Computed values

Si-O bond cleavage in SiH3-OH by H3PO4 in aqueous solution, 3 additional explicit water molecules, 1 M etchant, associative mechanism
functional: ωB97M-V/C-PCM//B3LYP-D4
remark: this method missed its lab check
G_rel of the reactant complex (RC) at 25 °C, with the infinitely separated reactants set to zero: 11.0 kJ/mol
G(TS1) − ΣG(isolated reactants) at 25 °C (Si–O bond formation and 2 H transfers): 63.7 kJ/mol
ΔG_IM relative to the sum of the isolated reactants (adduct intermediate, T = 25 °C): 21.2 kJ/mol
Gibbs energy ΔG of the post-reactive complex relative to the reactants at infinite separation (25 °C): 3.8 kJ/mol